DFT results

Co2Rh (No. 71), (010) slab, 7.2 Å film
functional: LDA
DOS near E_F (about ±0.2 eV): 1.702 states/eV per atom
spin polarisation in the vicinity of the Fermi level: -39.30 %
maximum local spin moment: 1.831 Bohr magnetons

WCTe (No. 36), 2D sheet, 2 layers
functional: PBEsol
DOS near E_F (about ±0.2 eV): 0.459 states/eV per atom

Ti2OS2 (No. 187), (11-20) slab, 10.0 Å film
functional: PBE
DOS near E_F (about ±0.2 eV): 0.310 states/eV per atom

ScY (No. 187)
functional: PBE
DOS near E_F (about ±0.2 eV): 1.894 states/eV per atom
avg. Fermi velocity v_F: 2.619 10⁵ m/s

B2 FeCo, (110) slab, 15.8 Å film
functional: LDA
DOS near E_F (about ±0.2 eV): 0.755 states/eV per atom
spin polarisation in the vicinity of the Fermi level: -53.92 %
maximum local spin moment: 2.811 Bohr magnetons

TaNbTc2 (Fm-3m), (110) surface, 4.5 Å film
functional: PBEsol
remark: doubtful
DOS near E_F (about ±0.2 eV): 0.939 states/eV per atom

PdPtSi2 (No. 31)
functional: PBEsol
DOS near E_F (about ±0.2 eV): 0.256 states/eV per atom

Ni2GeSi (No. 25), (110) slab, 9.1 Å film
functional: RPBE
DOS near E_F (about ±0.2 eV): 0.289 states/eV per atom

white tin (tin), (001) slab, 11.1 Å film
functional: r²SCAN
remark: doubtful
DOS near E_F (about ±0.2 eV): 0.426 states/eV per atom

ZnCu (No. 166), (11-20) slab, 7.8 Å film
functional: LDA
DOS near E_F (about ±0.2 eV): 0.283 states/eV per atom

Cr (Im-3m), (001) surface, 8.5 Å film
functional: PBEsol
remark: doubtful
DOS near E_F (about ±0.2 eV): 1.352 states/eV per atom

Pd2Pt (No. 139), (001) slab, 11.9 Å film
functional: r²SCAN
DOS near E_F (about ±0.2 eV): 1.802 states/eV per atom